Calculations on the nickel oxide Ni₉O₁₀ (#2) (at 600 K) with r2SCAN+U yield a size of cubic forces relative to harmonic forces in per cent for classical thermal motion of 24 and a four-phonon share of heat-carrying phonon scattering in per cent of 7. With r2SCAN+U, we obtain for NiBaP₂O₇ (#2) (at 600 K) a size of cubic forces relative to harmonic forces in per cent for classical thermal motion of 19, a four-phonon share of heat-carrying phonon scattering in per cent of 25 and a coherence contribution to lattice thermal conductivity in percent of 28. With DFT (r2SCAN), we obtain for NASICON-type MgTi₄P₆O₂₄ (at 300 K) a size of cubic forces relative to harmonic forces in per cent for classical thermal motion of 13, a four-phonon share of heat-carrying phonon scattering in per cent of 16 and a coherence contribution to lattice thermal conductivity in percent of 23. Calculations on the lanthanum scandium oxide La₃Sc₅O₁₂ (#230) (at 300 K) with DFT (r2SCAN) yield a size of cubic forces relative to harmonic forces in per cent for classical thermal motion of 15, a four-phonon share of heat-carrying phonon scattering in per cent of 4 and a coherence contribution to lattice thermal conductivity in percent of 23. Calculations on GdOBr (#129) (at 600 K) with r2SCAN+rVV10 yield a size of cubic forces relative to harmonic forces in per cent for classical thermal motion of 20, a four-phonon share of heat-carrying phonon scattering in per cent of 16 and a coherence contribution to lattice thermal conductivity in percent of 5. With r2SCAN+U, we obtain for 8H-BaMnO3 (P63/mmc) (at 600 K) a size of cubic forces relative to harmonic forces in per cent for classical thermal motion of 20, a four-phonon share of heat-carrying phonon scattering in per cent of 15 and a coherence contribution to lattice thermal conductivity in percent of 27. With DFT (r2SCAN), we obtain for TaRuAs (F-43m) (at 600 K) a size of cubic forces relative to harmonic forces in per cent for classical thermal motion of 16, a four-phonon share of heat-carrying phonon scattering in per cent of 5 and a coherence contribution to lattice thermal conductivity in percent of 1.